Formula  System  Method  Remark  Adsorption energy (negative if bound) [eV]
PH3 on an a-SiO2 slab with surface densities of 2.1 trimethylsiloxy and 2.1 OH per nm²  molecular adsorption, coverage 0.69 nm⁻²  HSE06-D3//r2SCAN+rVV10  not checked against measurements; one small patch, and a learned potential made the glass; the surface is metastable, as it has a lower form  -0.34
AlCl3 on the Si(100)-(2×1):F surface, one F on every dimer atom  molecular adsorption, coverage 0.85 nm⁻²  rev-vdW-DF2//r2SCAN+rVV10  not checked against measurements; counts from the monomer, though the vapour can be largely dimers; at best metastable, as a reacted form is lower in r2SCAN+rVV10  -0.86